Simulation summary

Formula, Symmetry, System, Theory, Atomic volume [Å³ per atom]
LiBiOSe, P4/nmm, -1.5% biaxial strain in the (001) plane, r2SCAN, 17
SnHfO3, R-3c, -, PBEsol, 13